TiSi in P213 by r²SCAN → magnetic moment 0.00 μB/atom
Be3CdHgSe5 in C222_1, #20 by r²SCAN+rVV10 → magnetic moment 0.00 μB/atom
InIrLa in P-62m, #189 by r²SCAN → magnetic moment 0.00 μB/atom
CGe11Mn11NaO36 in P1, #1 by HSE06 (remark: the magnetic order is undecided) → magnetic moment 0.07 μB/atom
BaGe4O9 in P321, #150 by r²SCAN → magnetic moment 0.00 μB/atom
SrAl2S4 in Cccm by HSEsol → magnetic moment 0.00 μB/atom
AlB2 in P6/mmm, #191 by r²SCAN → magnetic moment 0.00 μB/atom
ordered Ga0.25Al0.75N in Pmn2_1, #31 by r²SCAN+rVV10 → magnetic moment 0.00 μB/atom